DFT results

compound	space group	functional	remark	K/μ	longitudinal sound velocity [km s⁻¹]	shear sound velocity [km s⁻¹]	average sound velocity [km s⁻¹]	T_D [K]	amorphous limit of the lattice thermal conductivity [W/(m K)]
V2BiO6	P-1	r2SCAN+U	-	2.00	5.88	3.22	3.60	462	1.3
Cr3Sr5F19	P1	r2SCAN+U	-	2.41	4.44	2.29	2.57	320	0.88
Mo2Rb2O7	Ama2	r2SCAN	-	2.05	3.40	1.85	2.06	235	0.58
Al4NiMg	Pmma	r2SCAN	metallic, and in good metals electrons carry most of the heat	1.57	7.24	4.25	4.71	555	1.4
ZrPTe	Immm	r2SCAN	metallic, and in good metals electrons carry most of the heat	1.60	4.80	2.80	3.11	324	0.71
MoNF3	P-1	r2SCAN+rVV10	-	1.61	3.16	1.84	2.04	248	0.63
ScHf3Zn8	P3m1	r2SCAN	metallic, and in good metals electrons carry most of the heat	1.63	4.68	2.72	3.02	355	0.88
C12H8CdI2N2	C2/c	r2SCAN+rVV10	-	2.97	2.68	1.29	1.45	182	0.52
NiCaSi	P4/nmm	r2SCAN	metallic, and in good metals electrons carry most of the heat	1.59	5.70	3.34	3.70	417	0.99
BaCaTa2O7	Immm	r2SCAN	-	1.85	5.87	3.29	3.66	452	1.2
VWFe2	P4/mmm	r2SCAN	metallic, and in good metals electrons carry most of the heat	2.02	5.22	2.85	3.18	401	1.1
PdTe5	P2/m	r2SCAN+rVV10	metallic, and in good metals electrons carry most of the heat	2.05	3.11	1.69	1.89	184	0.39
GdCu	Pm-3m	r2SCAN	metallic, and in good metals electrons carry most of the heat	2.04	3.70	2.01	2.25	241	0.56
AgPd7	Fm-3m	r2SCAN	metallic, and in good metals electrons carry most of the heat	3.14	4.57	2.16	2.43	292	0.80
Rh4Si3P	Pm	r2SCAN	metallic, and in good metals electrons carry most of the heat	1.99	6.57	3.60	4.02	499	1.3
AgBa2SbO6	I4/m	r2SCAN	-	2.60	4.99	2.52	2.82	344	0.93
In3AgLa2	P3m1	r2SCAN	metallic, and in good metals electrons carry most of the heat	1.64	3.81	2.21	2.45	241	0.50
C24H16HgMn2N4S6Sb2	P-1	r2SCAN+rVV10	-	2.22	3.12	1.65	1.85	237	0.66
WMnBaO6	P312	r2SCAN+U	-	2.37	5.16	2.68	3.00	366	0.99
InHf4N3	P63/mmc	r2SCAN	metallic, and in good metals electrons carry most of the heat	1.62	5.31	3.09	3.43	422	1.1
AgSc2	Pnma	r2SCAN	metallic, and in good metals electrons carry most of the heat	2.62	4.73	2.38	2.67	285	0.68
C30H30Dy2N2O16	P-1	r2SCAN+rVV10	-	2.43	4.23	2.18	2.44	340	1.0
Hf3PN6	Cmc2_1	r2SCAN	metallic, and in good metals electrons carry most of the heat	2.08	6.17	3.34	3.73	494	1.4
Ba2RhIrGa6	C2/m	r2SCAN	metallic, and in good metals electrons carry most of the heat	2.12	4.22	2.27	2.54	269	0.62